DFT results

HSE gives a Ge–O defect pair ($\mathrm{Ge_{Si}}$–$\mathrm{O_{i}}$) in α-quartz silica [P3$_{2}$21] (charge +2, spin 1, about C1 symmetry, nucleus: O with 2 Si at 1.62 Å, 2.93 Å from the atom with the most spin) an isotropic ¹⁷O hyperfine coupling a of -1.52 MHz, an axial ¹⁷O hyperfine coupling b (A∥ = a + 2b) of -0.82 MHz, a quadrupole coupling eQVzz/h of ¹⁷O of -5.31 MHz, a field-gradient asymmetry η of 0.33, a net spin on the atom (in its Voronoi cell) of 0.006 electrons and a net p spin on the atom (in its PAW sphere) of 0.005 electrons.
r2SCAN on HSE06 geometries predicts that a C-on-O substitution in baddeleyite-type hafnia (charge +3, spin 1/2, on the O site with 3 Hf at a mean 2.08 Å, about C1 symmetry, nucleus: O with 4 Hf at 2.07 to 2.30 Å, 4.16 Å from the atom with the most spin) (remark: in a test radical the isotropic part was over 25% off the all-electron value) has an isotropic ¹⁷O hyperfine coupling a of -6.94 MHz and an axial ¹⁷O hyperfine coupling b (A∥ = a + 2b) of -2.23 MHz.